Simulation summary

According to PBEsol, Ca3Ni3Si2 in #62 has a free-carrier plasma frequency of 2.4 eV, a root mean square electron velocity on the Fermi surface of 0.26 ×10⁶ m/s, an electron–phonon coupling-weighted log-average phonon energy ħω_log of 19 meV, an α²F(ω)/ω-weighted RMS phonon energy of 22 meV, a product λ⟨ω²⟩ of electron-phonon coupling strength and mean-square phonon energy of 130 meV² and an energy below which phonons contribute 50% of the EPC constant λ of 19 meV.

At the r2SCAN level, anti-CdI2-type dititanium oxide shows a free-carrier plasma frequency of 3.8 eV, a root mean square electron velocity on the Fermi surface of 0.47 ×10⁶ m/s, an electron–phonon coupling-weighted log-average phonon energy ħω_log of 33 meV, an α²F(ω)/ω-weighted RMS phonon energy of 37 meV, a product λ⟨ω²⟩ of electron-phonon coupling strength and mean-square phonon energy of 340 meV² and an energy below which phonons contribute 50% of the EPC constant λ of 34 meV.

At the r2SCAN level, HfTiN2 in #123 shows a Drude plasma frequency in the a direction of 7.9 eV and a plasma energy along the c axis of 7.9 eV.

At the r2SCAN level, Zr2Si (dizirconium silicide) in #140 shows a free-carrier plasma frequency of 3.5 eV, a root mean square electron velocity on the Fermi surface of 0.46 ×10⁶ m/s, an electron–phonon coupling-weighted log-average phonon energy ħω_log of 22 meV, an α²F(ω)/ω-weighted RMS phonon energy of 24 meV, a product λ⟨ω²⟩ of electron-phonon coupling strength and mean-square phonon energy of 130 meV² and an energy below which phonons contribute 50% of the EPC constant λ of 21 meV.

As measured, NbSi2 (P6422) has a plasma energy of 2.3 eV (optical). According to r2SCAN, C40 niobium disilicide in #181 has a free-carrier plasma frequency of 3.5 eV, a root mean square electron velocity on the Fermi surface of 0.45 ×10⁶ m/s, a spin-summed density of states at the Fermi energy of 0.33 per eV per atom, an electron–phonon coupling constant λ of 0.36, a transport electron-phonon coupling constant of 0.34 and an energy below which phonons contribute 50% of the transport coupling constant λtr of 28 meV.

At the r2SCAN level, Y3Ru in #62 shows a Drude plasma frequency in the a direction of 1.7 eV, a b-axis plasma energy of 2.0 eV and a plasma energy along the c axis of 1.9 eV.

At the r2SCAN level, ThCr2Si2-type BaRh2As2 shows a free-carrier plasma frequency of 4.1 eV, a root mean square electron velocity on the Fermi surface of 0.47 ×10⁶ m/s, a spin-summed density of states at the Fermi energy of 0.63 per eV per atom, an electron–phonon coupling constant λ of 0.52, a transport electron-phonon coupling constant of 0.57 and an energy below which phonons contribute 50% of the transport coupling constant λtr of 13 meV.

According to r2SCAN, PtSbSe in #198 has a free-carrier plasma frequency of 3.4 eV, a root mean square electron velocity on the Fermi surface of 0.44 ×10⁶ m/s, an electron–phonon coupling-weighted log-average phonon energy ħω_log of 13 meV, an α²F(ω)/ω-weighted RMS phonon energy of 15 meV, a product λ⟨ω²⟩ of electron-phonon coupling strength and mean-square phonon energy of 110 meV² and an energy below which phonons contribute 50% of the EPC constant λ of 14 meV.

At the PBEsol with spin–orbit coupling level, Ti3TaAl2C2 in #156 shows a Drude plasma frequency in the a direction of 3.6 eV and a plasma energy along the c axis of 2.1 eV.

According to r2SCAN, Sc3AlO in #63 has a free-carrier plasma frequency of 3.3 eV, a root mean square electron velocity on the Fermi surface of 0.34 ×10⁶ m/s, a spin-summed density of states at the Fermi energy of 0.64 per eV per atom, an electron–phonon coupling constant λ of 0.32, a transport electron-phonon coupling constant of 0.39 and an energy below which phonons contribute 50% of the transport coupling constant λtr of 24 meV.

At the r2SCAN level, Sc3As2S in #164 shows a Drude plasma frequency in the a direction of 4.3 eV and a plasma energy along the c axis of 4.2 eV.

At the r2SCAN level, ScAl3 (scandium trialuminide) in #194 shows a free-carrier plasma frequency of 4.3 eV, a root mean square electron velocity on the Fermi surface of 0.72 ×10⁶ m/s, an electron–phonon coupling-weighted log-average phonon energy ħω_log of 28 meV, an α²F(ω)/ω-weighted RMS phonon energy of 31 meV, a product λ⟨ω²⟩ of electron-phonon coupling strength and mean-square phonon energy of 190 meV² and an energy below which phonons contribute 50% of the EPC constant λ of 30 meV.

According to PBEsol with spin–orbit coupling, HfSn in #198 has a free-carrier plasma frequency of 3.1 eV, a root mean square electron velocity on the Fermi surface of 0.29 ×10⁶ m/s, an electron–phonon coupling-weighted log-average phonon energy ħω_log of 6.3 meV, an α²F(ω)/ω-weighted RMS phonon energy of 9.8 meV, a product λ⟨ω²⟩ of electron-phonon coupling strength and mean-square phonon energy of 110 meV² and an energy below which phonons contribute 50% of the EPC constant λ of 7.5 meV.

At the r2SCAN level, Nb4GaC3 in #194 shows a free-carrier plasma frequency of 3.5 eV, a root mean square electron velocity on the Fermi surface of 0.46 ×10⁶ m/s, a spin-summed density of states at the Fermi energy of 0.28 per eV per atom, an electron–phonon coupling constant λ of 0.41, a transport electron-phonon coupling constant of 0.43 and an energy below which phonons contribute 50% of the transport coupling constant λtr of 25 meV.

At the r2SCAN level, SmRhSn in #189 shows a Drude plasma frequency in the a direction of 2.8 eV and a plasma energy along the c axis of 4.1 eV.

At the PBEsol with spin–orbit coupling level, MnP-type zirconium monotelluride shows a Drude plasma frequency in the a direction of 2.0 eV, a b-axis plasma energy of 2.4 eV and a plasma energy along the c axis of 2.0 eV.